Computed values

crystal & symmetry & system & functional & result \\
\hline
Hf4TiN4 & No. 87 & - & PBEsol+SOC & density of states within about 0.2 eV of the Fermi level 0.468 states/eV per atom \\
In2CdTe2 & No. 11 & - & OFR2 & density of states within about 0.2 eV of the Fermi level 0.354 states/eV per atom \\
NdYIn2Al4 & No. 123 & - & PBEsol & density of states within about 0.2 eV of the Fermi level 1.014 states/eV per atom; spin polarisation near the Fermi level 55.82 %; largest spin moment on one atom 3.199 μB \\
CrB2 & No. 166 & +2.4% biaxial strain in the (10-10) plane & LDA (VWN) & density of states within about 0.2 eV of the Fermi level 0.443 states/eV per atom \\
cubic perovskite SrNbO3 & - & - & TM & density of states within about 0.2 eV of the Fermi level 0.250 states/eV per atom \\
MgHg2Te3 & No. 164 & - & SCAN+rVV10 & density of states within about 0.2 eV of the Fermi level 0.513 states/eV per atom \\
TaRu4NiAl2 & No. 166 & - & r²SCAN+rVV10 & density of states within about 0.2 eV of the Fermi level 0.489 states/eV per atom \\
Nb4Ga3 & No. 191 & -0.5% uniaxial strain along [1-100] & PBEsol & density of states within about 0.2 eV of the Fermi level 0.842 states/eV per atom; energy relative to the unstrained cell 0.340 meV/atom; uniaxial stress, positive in tension -1.031 GPa \\
CoNi5 & No. 10 & +0.5% biaxial strain in the (100) plane & SOGGA11 & density of states within about 0.2 eV of the Fermi level 1.659 states/eV per atom; spin polarisation near the Fermi level -77.88 %; largest spin moment on one atom 1.763 μB; energy relative to the unstrained cell -0.703 meV/atom; mean in-plane stress, positive in tension 1.584 GPa \\
Pt2In3 & No. 164 & -4.5% uniaxial strain along [0001] & SCAN & density of states within about 0.2 eV of the Fermi level 0.199 states/eV per atom \\
W2VS3Se3 & No. 8 & -3% biaxial strain in the (100) plane & r²SCAN+D3(BJ) & density of states within about 0.2 eV of the Fermi level 0.383 states/eV per atom; energy relative to the unstrained cell 16.63 meV/atom; mean in-plane stress, positive in tension -4.792 GPa \\
MgSc2Ni & No. 123 & - & r²SCAN & density of states within about 0.2 eV of the Fermi level 0.725 states/eV per atom; mean Fermi velocity 4.312 10⁵ m/s \\